Calculated properties

We ran r2SCAN+rVV10 on monoclinic Bi2In2RbCs5As2 in Cm and found that its formation energy is -0.57 eV per atom.
We ran r2SCAN on orthorhombic Be3Ti2Si in Pmna and found that its formation energy is -0.45 eV per atom.
We ran r2SCAN on rhombohedral TaUC2 in R-3m and found that its formation energy is -0.60 eV per atom.
We ran r2SCAN on tetragonal Zn2BeVNb4 in I4/mcm and found that its formation energy is -0.08 eV per atom.
When Ti2Rh5Ga in Pbam is calculated with r2SCAN, the formation energy is -0.84 eV per atom.
We ran r2SCAN+rVV10 on tetragonal MgCu2SiTe4 in I-42m and found that its formation energy is -0.32 eV per atom.
We ran r2SCAN on hexagonal LaGeAsO6 in P-6c2 and found that its formation energy is -2.31 eV per atom.
We ran r2SCAN on MgCoB4 in Pbam and found that its formation energy is -0.25 eV per atom.